a collision-limit estimate on PBE0-D3(BJ) with Lindemann falloff run on gas-phase reaction Ir(hfac)(CO)2 → Ir(CO)2 + hfac, hfac: hexafluoroacetylacetonate (remark: not checked against measurements; spin-orbit coupling is treated only roughly) finished: log10 of the upper limit to the rate constant in s⁻¹ at 300 °C in 100 Pa of N₂ = -20.1
a collision-limit estimate on PBE0-D3(BJ) with Lindemann falloff run on gas-phase reaction Rh(cod)Cp → Rh(cod) + Cp, cod: 1,5-cyclooctadiene (remark: not checked against measurements) finished: log10 of the upper limit to the rate constant in s⁻¹ at 300 °C in 100 Pa of N₂ = -14.2
a collision-limit estimate on ωB97M(2)//PBE0-D3(BJ) with Lindemann falloff run on gas-phase reaction AlH2(hfac) → AlH2 + hfac, hfac: hexafluoroacetylacetonate (remark: not checked against measurements) finished: log10 of the upper limit to the rate constant in s⁻¹ at 300 °C in 100 Pa of N₂ = -32.3
a collision-limit estimate on PBE0-D3(BJ) with Lindemann falloff run on the gas-phase reaction AlH2(CH2CHCH2) → AlH2 + CH2CHCH2 (remark: not checked against measurements) finished: log10 of the upper limit to the rate constant in s⁻¹ at 300 °C in 100 Pa of N₂ = -7.2
a collision-limit estimate on PBE0-D3(BJ) with Lindemann falloff run on gas-phase reaction Al(CH3O)I2 → Al(CH3O)I + I (remark: not checked against measurements) finished: log10 of the upper limit to the rate constant in s⁻¹ at 300 °C in 100 Pa of N₂ = -12.8
a collision-limit estimate on r²SCAN-D4//PBE0-D3(BJ) with Lindemann falloff run on gas-phase reaction AlF3 → AlF2 + F (remark: not checked against measurements) finished: log10 of the upper limit to the rate constant in s⁻¹ at 300 °C in 100 Pa of N₂ = -43.1
a collision-limit estimate on ωB97M-V//PBE0-D3(BJ) with Lindemann falloff run on gas-phase reaction Al(C2H5)2(CH3O) → Al(C2H5)2 + CH3O (remark: not checked against measurements) finished: log10 of the upper limit to the rate constant in s⁻¹ at 300 °C in 100 Pa of N₂ = -25.6
a collision-limit estimate on ωB97M(2)//PBE0-D3(BJ) with Lindemann falloff run on gas-phase reaction Al(N(CH3)2)2(dmap) → Al(N(CH3)2)(dmap) + N(CH3)2, dmap: 1-dimethylamino-2-propoxide (remark: not checked against measurements) finished: log10 of the upper limit to the rate constant in s⁻¹ at 300 °C in 100 Pa of N₂ = -16.1
a collision-limit estimate on r²SCAN-D4//PBE0-D3(BJ) with Lindemann falloff run on gas-phase reaction cyclo[CH(CH3)CH2CH2CH2CH2CH2] → cyclo[CH2CH2CH2CH2CH2CH] + CH3 (remark: not checked against measurements) finished: log10 of the upper limit to the rate constant in s⁻¹ at 300 °C in 100 Pa of N₂ = -11.0
a collision-limit estimate on r²SCAN-D4//PBE0-D3(BJ) with Lindemann falloff run on gas-phase reaction MoO2Cl → MoOCl + O (remark: not checked against measurements) finished: log10 of the upper limit to the rate constant in s⁻¹ at 300 °C in 100 Pa of N₂ = -43.0
a collision-limit estimate on PBE0-D3(BJ) with Lindemann falloff run on gas-phase reaction RuOF2 → RuOF + F (remark: not checked against measurements; a ground state's spin is unsure) finished: log10 of the upper limit to the rate constant in s⁻¹ at 300 °C in 100 Pa of N₂ = -23.8
a collision-limit estimate on CCSD(T)//PBE0-D3(BJ) with Lindemann falloff run on gas-phase reaction WOI2 → WI2 + O (remark: not checked against measurements) finished: log10 of the upper limit to the rate constant in s⁻¹ at 300 °C in 100 Pa of N₂ = -52.1
a collision-limit estimate on PBE0-D3(BJ) with Lindemann falloff run on the gas-phase reaction AlFI2 → AlI2 + F (remark: not checked against measurements) finished: log10 of the upper limit to the rate constant in s⁻¹ at 300 °C in 100 Pa of N₂ = -39.8
a collision-limit estimate on CCSD(T)//PBE0-D3(BJ) with Lindemann falloff run on the gas-phase reaction Al(CH3CH(CH2)CH3)2(Me-amd) → Al(CH3CH(CH2)CH3)(Me-amd) + CH3CH(CH2)CH3, Me-amd: N,N'-dimethylacetamidinate (remark: not checked against measurements) finished: log10 of the upper limit to the rate constant in s⁻¹ at 300 °C in 100 Pa of N₂ = -10.1
a collision-limit estimate on r²SCAN-D4//PBE0-D3(BJ) with Lindemann falloff run on gas-phase reaction cyclo[CH2CH2CH2CH2CH2CH2CHCH] → cyclo[CH2CH2CH2CH2CH2CHCHCH] + H (remark: not checked against measurements) finished: log10 of the upper limit to the rate constant in s⁻¹ at 300 °C in 100 Pa of N₂ = -12.4
a collision-limit estimate on PBE0-D3(BJ) with Lindemann falloff run on gas-phase reaction ZnCl2 → ZnCl + Cl (remark: not checked against measurements) finished: log10 of the upper limit to the rate constant in s⁻¹ at 300 °C in 100 Pa of N₂ = -26.9
a collision-limit estimate on ωB97M(2)//PBE0-D3(BJ) with Lindemann falloff run on gas-phase reaction SiI2(CH3)2 → SiI2CH3 + CH3 (remark: not checked against measurements) finished: log10 of the upper limit to the rate constant in s⁻¹ at 300 °C in 100 Pa of N₂ = -15.5
transition-state theory on r²SCAN-D4//PBE0-D3(BJ) with Lindemann falloff run on gas-phase reaction W((CH3)3CN)2(N(CH3)2)2 → W((CH3)3CN)2(CH3NCH2) + HN(CH3)2 (remark: the same calculation in ωB97M-V missed its lab check on main-group rates; the saddle lies below the separated products; a species has a lower, rearranged form) finished: log10 of the upper limit to the rate constant in s⁻¹ at 300 °C in 100 Pa of N₂ = -5.4
a collision-limit estimate on r²SCAN-D4//PBE0-D3(BJ) with Lindemann falloff run on gas-phase reaction RhH(CO)4 → Rh(CO)4 + H (remark: not checked against measurements) finished: log10 of the upper limit to the rate constant in s⁻¹ at 300 °C in 100 Pa of N₂ = -8.5
a collision-limit estimate on ωB97M-V//PBE0-D3(BJ) with Lindemann falloff run on gas-phase reaction MoHCp(CO)3 → MoH(CO)3 + Cp (remark: not checked against measurements) finished: log10 of the upper limit to the rate constant in s⁻¹ at 300 °C in 100 Pa of N₂ = -24.3
a collision-limit estimate on CCSD(T)//PBE0-D3(BJ) with Lindemann falloff run on the gas-phase reaction CH3CHCCCH2 → CH2CCCH + CH3 (remark: not checked against measurements) finished: log10 of the upper limit to the rate constant in s⁻¹ at 300 °C in 100 Pa of N₂ = -12.9
a collision-limit estimate on CCSD(T)//PBE0-D3(BJ) with Lindemann falloff run on the gas-phase reaction AlH(CH3)2 → Al(CH3)2 + H (remark: not checked against measurements) finished: log10 of the upper limit to the rate constant in s⁻¹ at 300 °C in 100 Pa of N₂ = -16.3
a collision-limit estimate on CCSD(T)//PBE0-D3(BJ) with Lindemann falloff run on gas-phase reaction Co(tmeda)Cl2 → CoCl2 + tmeda, tmeda: tetramethylethylenediamine (remark: not checked against measurements) finished: log10 of the upper limit to the rate constant in s⁻¹ at 300 °C in 100 Pa of N₂ = -3.5
a collision-limit estimate on ωB97M-V//PBE0-D3(BJ) with Lindemann falloff run on gas-phase reaction CH4 → CH3 + H (remark: not checked against measurements) finished: log10 of the upper limit to the rate constant in s⁻¹ at 300 °C in 100 Pa of N₂ = -26.8
a collision-limit estimate on CCSD(T)//PBE0-D3(BJ) with Lindemann falloff run on gas-phase reaction CH3NC(CH3)NCH2 → CH3C(N)NCH2 + CH3 (remark: not checked against measurements) finished: log10 of the upper limit to the rate constant in s⁻¹ at 300 °C in 100 Pa of N₂ = -9.7
a collision-limit estimate on ωB97M-V//PBE0-D3(BJ) with Lindemann falloff run on the gas-phase reaction Pt(MeCp)(CH3)3 → Pt(CH3)3 + MeCp (remark: not checked against measurements) finished: log10 of the upper limit to the rate constant in s⁻¹ at 300 °C in 100 Pa of N₂ = -6.3
a collision-limit estimate on CCSD(T)//PBE0-D3(BJ) with Lindemann falloff run on gas-phase reaction MoOCl3 → MoCl3 + O (remark: not checked against measurements) finished: log10 of the upper limit to the rate constant in s⁻¹ at 300 °C in 100 Pa of N₂ = -36.6
a collision-limit estimate on r²SCAN-D4//PBE0-D3(BJ) with Lindemann falloff run on gas-phase reaction Al(CH2CHCH2)(CH3)2 → Al(CH2CHCH2)(CH3) + CH3 (remark: not checked against measurements) finished: log10 of the upper limit to the rate constant in s⁻¹ at 300 °C in 100 Pa of N₂ = -9.5
a collision-limit estimate on ωB97M-V//PBE0-D3(BJ) with Lindemann falloff run on gas-phase reaction Al(dmap)(CH3)2 → Al(CH3)2 + dmap, dmap: 1-dimethylamino-2-propoxide (remark: not checked against measurements) finished: log10 of the upper limit to the rate constant in s⁻¹ at 300 °C in 100 Pa of N₂ = -32.4
a collision-limit estimate on ωB97M-V//PBE0-D3(BJ) with Lindemann falloff run on gas-phase reaction CF2CCHC(CF2)OH → CF2CCHC(CF2)O + H (remark: not checked against measurements) finished: log10 of the upper limit to the rate constant in s⁻¹ at 300 °C in 100 Pa of N₂ = -13.7
a collision-limit estimate on r²SCAN-D4//PBE0-D3(BJ) with Lindemann falloff run on the gas-phase reaction SiBr3I → SiBr2I + Br (remark: not checked against measurements) finished: log10 of the upper limit to the rate constant in s⁻¹ at 300 °C in 100 Pa of N₂ = -15.1
a collision-limit estimate on PBE0-D3(BJ) with Lindemann falloff run on the gas-phase reaction WO2Cl2 → WO2Cl + Cl (remark: not checked against measurements) finished: log10 of the upper limit to the rate constant in s⁻¹ at 300 °C in 100 Pa of N₂ = -24.1